DFT results

the third transition state in the aqueous cleavage of the Si-O bond of Si(NH2)3-OSiH3 (a cluster model of silicon oxynitride) by water (helped by H3PO4) (3 further explicit waters, etchant at 1 mol/L, associative path; at this point: 2 H transfers) was studied in B3LYP-D4/C-PCM, where its Si-O distance (bond to the leaving group) equals 1.699 Å and its magnitude of the imaginary frequency equals 442 cm-1. Within B3LYP-D4/C-PCM, the first transition state in the aqueous cleavage of the Si-O bond of SiF3-OGe(OH)3 (a cluster model of SiGe's oxide) by OH⁻ (3 further explicit waters, etchant at 1 mol/L, associative path; at this point: Si-O forms and H transfer) is found to have a Si-O distance (bond to the leaving group) of 1.584 Å, a magnitude of the imaginary frequency of 91 cm-1, a Si-O distance (forming bond) of 2.552 Å and an angle between the forming bond and the bond to the leaving group of 82 degrees. SiF₃-OSi(OH)₃ in water (dash indicates the target bond, before onset of attack) was studied in B3LYP-D4/C-PCM, where its Si-O distance (bond to the leaving group) equals 1.580 Å. SiF₃-OB(OH)₂ in water (dash indicates the target bond, before onset of attack) was studied in B3LYP-D4/C-PCM, where its Si-O distance (bond to the leaving group) equals 1.591 Å. the 2nd TS for Si-O cleavage with HF₂⁻(aq) as the etching species and the Si(OSiH₃)₂(OCH₃)-OSiH₃ cluster standing in for SiO₂ (3 further explicit waters, etchant at 1 mol/L, associative path; at this point: Si-O breaks and H transfer) was studied in B3LYP-D4/C-PCM, where its Si-O distance (bond to the leaving group) equals 2.353 Å and its magnitude of the imaginary frequency equals 127 cm-1. the second transition state in the aqueous cleavage of the Si-O bond of Si(OH)3-OHf(OH)3 (a cluster model of a silicate of Hf) by water (helped by H3PO4) (3 further explicit waters, etchant at 1 mol/L, associative path; at this point: H transfer) was studied in B3LYP-D4/C-PCM, where its Si-O distance (bond to the leaving group) equals 1.695 Å and its magnitude of the imaginary frequency equals 797 cm-1. Within B3LYP-D4/C-PCM, the first transition state in the aqueous cleavage of the Si-O bond of Si(CH3)(OH)2-OSiH3 (a cluster model of a low-k organosilicate) by HF with H3O⁺ (3 further explicit waters, etchant at 1 mol/L, its parts already together, associative path; at this point: Si-F forms and 3 H transfers) is found to have a Si-O distance (bond to the leaving group) of 1.618 Å, a magnitude of the imaginary frequency of 255 cm-1, a Si-F distance (forming bond) of 2.272 Å and an angle between the forming bond and the bond to the leaving group of 83 degrees. the first intermediate in the aqueous cleavage of the Si-O bond of Si(OSiH3)F2-OSiH3 (a cluster model of SiO2) by water (helped by H2SO4) (3 further explicit waters, etchant at 1 mol/L, its parts already together, associative path; at this point: adduct) was studied in B3LYP-D4/C-PCM, where its Si-O distance (bond to the leaving group) equals 1.662 Å.